Within r²SCAN+rVV10, the (100) surface of orthorhombic As1 O4 Sb1 Zn1 (Pbam) is found to have a surface energy γ of 0.6 J/m².